Simulation summary

* 2H-MoTe2, zirconium substitutional on molybdenum (Zr_{Mo}): r2SCAN+rVV10 with HSE06 band edges zero phonon line (hole capture at charge -2) 0.68 eV, relaxation energy (hole capture at charge -2) 0.06 eV, emission width at 300 K (hole capture at charge -2) 0.14 eV
* c-BP, iron interstitial (Fe_{i}): DD-RSH-CAM (remark: a lower state may be missing; this method missed its lab check on levels) zero phonon line (hole capture at charge 0) 1.14 eV, relaxation energy (hole capture at charge 0) 0.11 eV, mean phonon energy (hole capture at charge 0) 65 meV, lower bound on the Huang Rhys factor (hole capture at charge 0) 1.6, classical barrier to nonradiative capture (hole capture at charge 0) 2.56 eV, emission peak if radiative (hole capture at charge 0) 1.04 eV
* 4H-SiC, lead substitutional on carbon (Pb_{C}), at the 2b Wyckoff position with 4 Si nearest neighbours, average distance 1.88 Å: r2SCAN with HSE06 band edges zero phonon line (electron capture at charge +1) 1.87 eV, relaxation energy (electron capture at charge +1) 0.35 eV, mean phonon energy (electron capture at charge +1) 82 meV, lower bound on the Huang Rhys factor (electron capture at charge +1) 4.2, classical barrier to nonradiative capture (electron capture at charge +1) 1.67 eV, emission width at 300 K (electron capture at charge +1) 0.41 eV
* tetragonal BaTiO3 (P4mm), Cr on Ti's site: r2SCAN with HSE06 band edges (remark: the perfect host is probably unstable at 0 K; a charge may not be stable; this method missed its lab check on levels) zero phonon line (electron capture at charge 0) 1.74 eV, relaxation energy (electron capture at charge 0) 1.12 eV, mean phonon energy (electron capture at charge 0) 69 meV, lower bound on the Huang Rhys factor (electron capture at charge 0) 16.3, classical barrier to nonradiative capture (electron capture at charge 0) 0.09 eV